| crystal | symmetry | case | theory | remark | formation energy [eV] |
|---|---|---|---|---|---|
| AsCuH2O4 | Pna2_1, No. 33 | neutral O vacancy (V_O) (site 1 of 4), 32 atoms per supercell, pure elements as reference | r2SCAN+D4 | doubtful: it includes the strain energy of another functional's geometry | 1.64 |
| Cd5S4Se | R3m, No. 160 | neutral S self-interstitial (S_i), 30 atoms per supercell, pure elements as reference | PET-OMat-S (machine-learned potential) | - | 1.48 |
| AlGa3O8Zn2 | R-3m, No. 166 | neutral Al antisite on the Zn site (Al_Zn), 28 atoms per supercell, pure elements as reference | SevenNet-0+D3(BJ) (machine-learned potential) | - | -1.91 |
| 2H-CuInO2 | - | neutral Cu vacancy (V_Cu), 32 atoms per supercell, pure elements as reference | PBEsol | - | 1.25 |
| Bi2S3Sb2Te3 | Cm, No. 8 | neutral Te antisite on the S site (Te_S) (site 3 of 3), 30 atoms per supercell, pure elements as reference | PET-OMat-S+D3(BJ) (machine-learned potential) | - | 0.39 |
| OSTh | P4/nmm, No. 129 | neutral Cu interstitial (Cu_i), 24 atoms per supercell, pure elements as reference | PBEsol | - | 1.78 |
| GeMg4O8Si | P3m1, No. 156 | neutral Ge self-interstitial (Ge_i), 28 atoms per supercell, pure elements as reference | SevenNet-0 (machine-learned potential) | - | 4.62 |
| Fe | I4/mmm, No. 139 | neutral O interstitial (O_i), 32 atoms per supercell, pure elements as reference | PBE | doubtful | -0.17 |
| As3Ga5N2 | Cm, No. 8 | neutral He interstitial (He_i), 30 atoms per supercell, pure elements as reference | PBEsol+D3(BJ) | doubtful: it includes the strain energy of another functional's geometry | 0.98 |
| LiNO3 | R-3c, No. 167 | neutral N vacancy (V_N), 40 atoms per supercell, pure elements as reference | LDA | doubtful: it includes the strain energy of another functional's geometry | 3.58 |
| Ti2ZnSn | Pmmm | neutral Sn vacancy, 32-atom cell, from the pure elements | PBEsol | - | 2.28 |
| Al4Ga | P-1, No. 2 | neutral B interstitial (B_i), 35-atom supercell, Al-rich conditions | SevenNet-l3i5 (machine-learned potential) | - | 0.67 |
| HgSeTeZn | R3m, No. 160 | neutral Te self-interstitial (Te_i), 28 atoms per supercell, pure elements as reference | WC | doubtful: it includes the strain energy of another functional's geometry | 1.87 |
| Pt | R-3m, No. 166 | neutral Pt self-interstitial (Pt_i), biaxially strained by +2.4% in the (111) plane, supercell of 27 atoms, pure-element chemical potentials | MEAM (force field) | - | 8.27 |
| A15 AuZr3 | - | neutral Au antisite on the Zr site (Au_Zr), 32-atom supercell, Zr-rich conditions | PBEsol | - | 1.42 |
| Al4As3P | Pmm2, No. 25 | neutral P vacancy (V_P), 32 atoms per supercell, pure elements as reference | PET-OMat-S (machine-learned potential) | - | 3.91 |
| CHf2N | P-3m1, No. 164 | neutral C antisite on the N site (C_N), 36 atoms per supercell, pure elements as reference | PBE | doubtful: it includes the strain energy of another functional's geometry | 1.96 |
| As3Ga3In2P2 | Cm, No. 8 | neutral P antisite on the Ga site (P_Ga) (next to 1 As and 3 P), 30 atoms per supercell, pure elements as reference | PBE+D3 | doubtful: it includes the strain energy of another functional's geometry | 2.21 |
| Na2SrCdSb2 | Pmc21 | neutral Sb vacancy (next to 2 Cd, 6 Na and 1 Sr), 24-atom cell, from the pure elements | r²SCAN | - | 2.34 |
| MgPbSeTe | R3m, No. 160 | neutral Se vacancy (V_Se), 28 atoms per supercell, pure elements as reference | LDA | doubtful | 2.73 |
| 4H-Ge | P6_3/mmc, No. 194 | neutral lattice vacancy (V_Ge) (site 1 of 2), 32 atoms per supercell, pure elements as reference | SevenNet-l3i5 (machine-learned potential) | - | 1.51 |
| C3NbTa2 | P-3m1, No. 164 | neutral C self-interstitial (C_i), 24 atoms per supercell, pure elements as reference | PBEsol | - | 5.42 |
| GeP2Zn | P-4m2, No. 115 | neutral Zn antisite on the Ge site (Zn_Ge), 32 atoms per supercell, pure elements as reference | PBEsol | - | 0.72 |
| CHf2N2Ti | P3m1, No. 156 | neutral N vacancy (V_N) (site 1 of 4), 36 atoms per supercell, pure elements as reference | PET-OMat-S (machine-learned potential) | - | 3.06 |